Computed values

| compound | symmetry | system | method | remark | result |
|---|---|---|---|---|---|
| near-interfacial Cu_i defect in an a-HfO2/a-InGaZn4O7 stack | - | 1.7 Å into the amorphous InGaZn4O7 from interface 2, bonded to 4 O at charge +3, bonded to 3 O + 2 Zn at charge +1, Fermi level at the VBM of amorphous InGaZn4O7, against fcc Cu | r2SCAN | one site in one model; includes a wider rearrangement of the stack; not checked against measurements | E^f (q = +3) -1.98 eV; E^f (q = +1) -0.19 eV |
| Al3Ir | P63/mmc | free-standing 1.94 nm thick (10-10) film, 16 atomic layers, both faces Al-terminated, 300 K, current along [0001] | PBEsol + non-self-consistent spin-orbit coupling on rescaled r2SCAN geometries | not checked against measurements; partly reconstructed from the ideal cut | Sharvin conductance per unit width 4.12 G₀/nm; Sharvin conductance per unit area 0.164 ×10¹⁵ S/m²; bulk-normalized ballistic conductance per area 0.434; σ/σ_bulk (same constant τ) 0.288 |
| monoclinic ZrO2 | #14 | pair made of Ca at the Zr position and F at the O position, charge 0, spin 1/2, on the O site with 3 Zr at a mean 2.09 Å, about C1 symmetry, nucleus: Zr with 7 O at 2.04 to 2.35 Å, 2.06 Å from the atom with the most spin | HSE06 | this charge is never the stable one; the isotropic part lacks core polarization | ⁹¹Zr anisotropic hyperfine coupling constant b (A∥ = a + 2b) -1.02 MHz |
| substitution of Si by Mn at the coherent interface formed by C54 TiSi2(001) and the O-terminated (0001) surface of α-quartz SiO2 | - | one solute atom per 0.59 nm², matched at 1:1 surface cells, rotated by 0.1°, SiO2 strained by -2.9% and -3.4%, with a the shortest axis and c the longest | RPBE | not checked against measurements; an idealized interface, with no sites tried inside the SiO2 | energy of the solute at its most stable segregation site minus that on a substitutional site in bulk TiSi2 -1.45 eV |
| CHCHCCHCHCHCCH* dissociation to CHCHCCHCHCHCC* + H* at the (100) surface of rhodium | - | - | RPBE//rev-vdW-DF2 | not checked against measurements | ΔE of reaction with adsorbates at infinite separation 0.27 eV |
| gaseous SiF3(iPr-amd) | - | name: (N,N'-diisopropylacetamidinato)trifluorosilane | ωB97X-D3(BJ) | - | ZPE 6.995 eV |
| hydroxylated wurtzite ZnO(0001), with 5.6 bridging OH per nm² | - | surface O atom (bonded to Zn, and to Ta of the adsorbate; accepting an H bond from O; 0.6 Å above the adsorbate-free surface's top heavy atom) beside reacted TaCl5 (split into Cl4Ta (on O and Zn) and Cl (on Zn)), coverage 0.92 per nm² | HSE06 ΔSCF on r2SCAN+rVV10 geometries | its lab check passed, but had no case like this; the slab has an unscreened polarization field; the slab's own field lowers the top's lines by roughly 0.2 eV against the substrate's; other products may be lower | binding energy Eb of the oxygen 1s level with respect to the vacuum level of the surface without adsorbates (calibrated to one measured line) 533.62 eV; O 1s BE shift from the substrate signal 0.50 eV |
| In-Zn-O in the amorphous phase (In:Zn at. ratio 1:1) | - | O atom (neighbours Zn at 1.87 Å (which has 3 O), Zn at 1.94 Å (4 O), Zn at 2.03 Å (4 O), Zn at 2.14 Å (4 O); 2.28 Å from the defect) at an O vacancy (charge +2; the missing O was bonded to 1 In and 2 Zn; nearest metals Zn at 2.1 Å, Zn at 2.1 Å, In at 2.5 Å, In at 3.4 Å and Zn at 3.5 Å), 1 eV smearing, energy calibration from the experimental ZnO peak position | LAK with a full core hole on r2SCAN geometries | such values missed their lab check; a learned potential made the glass | O K-edge absorption onset at a cross section of 0.25 Mb 531.32 eV; spectral centroid Ec of the oxygen K-edge absorption in the range 528 to 548 eV 538.54 eV; O K-edge XAS peak position (1st of 4 peaks) 532.6 eV; energy position of oxygen K-edge XANES peak 2 of 4 534.8 eV; position of the 3rd of 4 oxygen K-edge X-ray absorption peaks 540.3 eV; O K-edge NEXAFS peak position (4th of 4) 544.0 eV |
| zincblende ZnSe | - | Te at the Se position | r2SCAN with HSE06 band edges | - | stable dopant charge state q (the only one) 0.00 e |
| fragmentation Ta(CH3)(NH3)Cl2(a) → Ta(NH3)Cl2(a) + CH3(a) on (10-11)-oriented ε-TaN with nitrogen termination | - | - | optB88-vdW//rev-vdW-DF2 | the same calculation in rev-vdW-DF2 missed its lab check | barrier height from the adsorbed reactant to the transition state 0.58 eV |
| TiSi | Pnma | Br trapped at a vacancy of Si | PBEsol on rescaled r2SCAN geometries | not checked against measurements; the lowest interstitial has a host atom off its site, which may take a high barrier to reach; in the undisturbed crystal it would dissolve less, bind to vacancies more strongly and perhaps move faster; the small cell strains the interstitial, raising its energy | common logarithm of the vacancy content per matrix atom that puts half of the Br in Br–vacancy complexes at 100 °C -84.9; common logarithm of the vacancy content per matrix atom that puts half of the Br in Br–vacancy complexes at 400 °C -47.0; common logarithm of the vacancy content per matrix atom that puts half of the Br in Br–vacancy complexes at 800 °C -29.4 |
| HfZrO4 | #7 | pair made of Al at the Hf position and N at the O position, polar orthorhombic phase, Hf and Zr in alternate (001) planes, charge +1, spin 1/2, on the O site with 2 Hf and 1 Zr at a mean 2.11 Å, about C1 symmetry, nucleus: Zr with 7 O at 2.04 to 2.30 Å, 3.08 Å from the atom with the most spin | HSE06 | the isotropic part is numerically unsure by about 3 MHz; the isotropic part lacks core polarization | ⁹¹Zr hyperfine interaction tensor eigenvalue closest to zero -15.8 MHz; ⁹¹Zr principal hyperfine coupling constant of intermediate magnitude -15.9 MHz; largest-magnitude principal value of the ⁹¹Zr hyperfine tensor -23.1 MHz |
| reaction RuCp2(g) + 5/2 AlH(CH3)2(g) → RuAl(s) + 3/2 Al(CH3)3(g) + 7/2 CH3CCH(g) | - | - | ωB97M-V with measured sublimation enthalpies and rev-vdW-DF2's formation energy of the solid | this method missed its lab check | ΔH_298K for the reaction 2.06 eV |
| gas-phase ligand exchange Zr(N(CH3)2)4 + AlCl3 → Zr(N(CH3)2)3Cl + Al(N(CH3)2)Cl2 | - | - | ωB97X-D3(BJ) | - | d(Zr-N) for the reacting bond of reactant 1 2.05 Å; first-reactant Mayer bond order for the Zr–N bond that undergoes reaction 0.90; Hirshfeld charge of Zr in the first reactant 0.67 e; Al–Cl bond length (reacting bond, second reactant) 2.07 Å; Al–Cl Mayer bond order in the second reactant (reacting bond) 1.27; Hirshfeld charge on Al in the second reactant 0.54 e |
| clean TiN(100) | - | etch step *NH2 + *NH → *N + NH3(g) (NH3 forming from NH2 and a neighbouring NH; once the site has reacted with 3 HCl), lateral cell area of 1.16 nm² | RPBE//r2SCAN+rVV10 | not checked against measurements; other bonds change too; the initial surface may have a lower form; the reference surface relaxed to a lower form | energy of reaction with the products at infinite separation -0.50 eV |
| rutile TiO2 | P42/mnm | Mo on Ti's site, net spin 1 μB at charge +1 and 2 μB at charge 0 | HISS | depends on the cell's size; the host also self-traps holes; such values missed their lab check | photoluminescence linewidth at 0 K for recombination of a valence-band hole with the defect in charge state 0 0.50 eV |